Computed values

Calculations on FeCoGa (I4mm) with SevenNet-0 (machine-learned potential) (remark: doubtful: it relaxed to a cell whose proportions differ from the given one's by over 8%) yield a shear modulus (VRH average) of 37.56 GPa, an E$_{VRH}$ of 103.7 GPa, an elastic stiffness c11 of 164.1 GPa, an elastic stiffness c12 of 145.9 GPa, an elastic stiffness c13 of 124.1 GPa and an elastic stiffness c33 of 177.3 GPa.
With PET-OMat-S (machine-learned potential), we obtain for InGaS2Se (Cm) a shear modulus (VRH average) of 13.77 GPa, an E$_{VRH}$ of 34.41 GPa, a VRH Poisson's ratio of 0.249, a longitudinal wave velocity of the polycrystalline aggregate of 3.154 km/s, a v$_{t}$ (polycrystal) of 1.823 km/s and a θ$_{D}$^el of 202.7 K.
With PET-OMat-S (machine-learned potential), we obtain for Ta$_{2}$NiMo$_{6}$ (C2/m) a shear modulus (VRH average) of 73.90 GPa, an E$_{VRH}$ of 199.6 GPa, a VRH Poisson's ratio of 0.350, a longitudinal wave velocity of the polycrystalline aggregate of 5.256 km/s, a v$_{t}$ (polycrystal) of 2.524 km/s and a θ$_{D}$^el of 336.4 K.
Calculations on Hf$_{5}$Ga$_{3}$ (P4/mmm) with PET-OMat-S (machine-learned potential) (remark: doubtful: it relaxed to a cell whose proportions differ from the given one's by over 8%) yield a shear modulus (VRH average) of 27.68 GPa, an E$_{VRH}$ of 76.64 GPa, an elastic stiffness c11 of 128.1 GPa, an elastic stiffness c12 of 100.0 GPa, an elastic stiffness c13 of 106.1 GPa and an elastic stiffness c33 of 116.5 GPa.
Calculations on Zr3TaMo8 (R3m) with SevenNet-0 (machine-learned potential) yield a shear modulus (VRH average) of 29.69 GPa, an E$_{VRH}$ of 84.85 GPa, an elastic stiffness c11 of 243.1 GPa, an elastic stiffness c12 of 179.9 GPa, an elastic stiffness c13 of 174.9 GPa and an elastic stiffness c33 of 242.5 GPa.
Calculations on hawleyite (cadmium sulfide) with Stillinger-Weber (force field) yield a shear modulus (VRH average) of 41.66 GPa, an E$_{VRH}$ of 101.8 GPa, an elastic stiffness c11 of 108.0 GPa, an elastic stiffness c12 of 37.56 GPa, an elastic stiffness c44 of 46.59 GPa and a VRH Poisson's ratio of 0.222. Measurements on CdS (P63mc) find a Young's modulus of 45 GPa. Measurements on CdS (hexagonal, P63mc) find a shear modulus of 15 GPa (293 K, polycrystal average from single-crystal data) and a Poisson's ratio of 0.38 (polycrystal, 293 K).
Calculations on Y2Cu3Al (R-3m) with PET-OMat-S (machine-learned potential) yield a shear modulus (VRH average) of 34.03 GPa, an E$_{VRH}$ of 88.82 GPa, an elastic stiffness c11 of 129.2 GPa, an elastic stiffness c12 of 44.68 GPa, an elastic stiffness c13 of 51.60 GPa and an elastic stiffness c33 of 129.2 GPa.
With MACE-MPA-0 (machine-learned potential), we obtain for LuSnO (P4/nmm) a shear modulus (VRH average) of 26.88 GPa, an E$_{VRH}$ of 71.97 GPa, an elastic stiffness c11 of 112.9 GPa, an elastic stiffness c12 of 40.90 GPa, an elastic stiffness c13 of 59.54 GPa and an elastic stiffness c33 of 133.2 GPa.
With PBEsol, we obtain for YNiSb (F$\bar{4}$3m) a shear modulus (VRH average) of 62.77 GPa, an E$_{VRH}$ of 156.3 GPa, an elastic stiffness c11 of 210.2 GPa, an elastic stiffness c12 of 48.01 GPa and an elastic stiffness c44 of 52.83 GPa.
Calculations on NiPbCl$_{6}$ (R$\bar{3}$) with PBEsol yield a shear modulus (VRH average) of 11.14 GPa, an E$_{VRH}$ of 29.61 GPa, an elastic stiffness c11 of 42.18 GPa, an elastic stiffness c12 of 17.32 GPa and an elastic stiffness c13 of 23.20 GPa.
With Stillinger-Weber (force field), we obtain for Hg$_{3}$ZnSTe$_{3}$ (R3m) a shear modulus (VRH average) of 16.84 GPa, an E$_{VRH}$ of 45.36 GPa, an elastic stiffness c11 of 74.33 GPa, an elastic stiffness c12 of 38.70 GPa, an elastic stiffness c13 of 35.46 GPa and an elastic stiffness c33 of 75.82 GPa.
With PET-MAD-S 1.6+D3(BJ) (machine-learned potential), we obtain for Hf$_{2}$ZrSn$_{2}$Se$_{10}$ (P$\bar{3}$m1) a shear modulus (VRH average) of 20.58 GPa, an E$_{VRH}$ of 51.53 GPa, an elastic stiffness c11 of 112.0 GPa, an elastic stiffness c12 of 28.10 GPa, an elastic stiffness c13 of 11.21 GPa and an elastic stiffness c33 of 36.82 GPa.
Calculations on SrFe$_{2}$O$_{6}$ (P6$_{3}$/mcm) (on the lattice of SrRu2O6) with r²SCAN yield a shear modulus (VRH average) of 39.83 GPa, an E$_{VRH}$ of 99.05 GPa, an elastic stiffness c11 of 149.4 GPa, an elastic stiffness c12 of 40.14 GPa, an elastic stiffness c13 of 31.63 GPa and an elastic stiffness c33 of 91.44 GPa.
With PET-MAD-S 1.6 (machine-learned potential), we obtain for Nb3W2 (I4/mmm) a shear modulus (VRH average) of 47.32 GPa, an E$_{VRH}$ of 128.5 GPa, an elastic stiffness c11 of 221.6 GPa, an elastic stiffness c12 of 112.8 GPa, an elastic stiffness c13 of 118.8 GPa and an elastic stiffness c33 of 212.6 GPa.
Calculations on HgMg$_{2}$S$_{2}$Se (P3m1) with r²SCAN yield a shear modulus (VRH average) of 17.59 GPa, an E$_{VRH}$ of 47.73 GPa, an elastic stiffness c11 of 84.60 GPa, an elastic stiffness c12 of 43.21 GPa and an elastic stiffness c13 of 38.21 GPa.
Calculations on CsHgScF$_{6}$ (P312) with PET-MAD-S 1.6 (machine-learned potential) yield a shear modulus (VRH average) of 7.23 GPa, an E$_{VRH}$ of 19.92 GPa, an elastic stiffness c11 of 50.00 GPa, an elastic stiffness c12 of 38.65 GPa, an elastic stiffness c13 of 17.85 GPa and an elastic stiffness c33 of 26.01 GPa.